{"compound": "La3Pt8Ge3", "space_group": "C2/m", "method": "DFT (r2SCAN)", "electrons per atom (filled shells, La 5d)": 2.1, "band centre from the Fermi level (filled shells, La 5d) [eV]": -3.27, "electrons per atom (filled shells, La 4f)": 0.2, "band centre from the Fermi level (filled shells, La 4f) [eV]": -2.49, "electrons per atom (filled shells, Pt 5d)": 9.0, "band centre from the Fermi level (filled shells, Pt 5d) [eV]": -3.48}
{"compound": "Zn7Ga12Al", "space_group": "R-3", "method": "DFT (r2SCAN)", "electrons per atom (filled shells, Al 3p)": 2.5, "band centre from the Fermi level (filled shells, Al 3p) [eV]": -5.12}